Task: estimate the HSE result for the (010) surface plane of monoclinic GaAl2N3 in #9 (4.7 Å film).
Answer: surface energy 2.30 J/m2

Task: estimate the WC result for the (100) surface plane of orthorhombic SrAu2SiSe4 in #23 (16.4 Å film) (remark: doubtful: it includes the strain energy of another functional's geometry).
Answer: surface energy 0.41 J/m2